{"formula": "CoGa₄", "sg": "#229", "case": "(100) facet, 4 Ga termination above Co and, on the other side, Co termination above 4 Ga", "xc": "r2SCAN meta-GGA", "mean specific surface energy [J m-2]": 1.08, "average tensile surface stress (τ_11 + τ_22)/2 [N/m]": 0.2}